Computed values

We ran r2SCAN on ordered CdSe0.5S0.5 in P3m1, trigonal (superlattice with a 1 + 1 repeat) and found that its shear modulus (Hill average) is 15.69 GPa, its Young's modulus (Hill average) is 43.05 GPa, its Poisson's ratio (Hill average) is 0.372, its longitudinal speed of sound in a polycrystal is 3.872 km/s, its transverse speed of sound in a polycrystal is 1.748 km/s and its elastic Debye temperature is 195.2 K.
We ran EAM (force field) on CuFeNiCo in Pmn21, orthorhombic (superlattice with a 2 + 2 repeat) and found that its shear modulus (Hill average) is 55.85 GPa, its Young's modulus (Hill average) is 147.8 GPa, its Poisson's ratio (Hill average) is 0.323, its longitudinal speed of sound in a polycrystal is 4.976 km/s, its transverse speed of sound in a polycrystal is 2.546 km/s and its elastic Debye temperature is 377.1 K.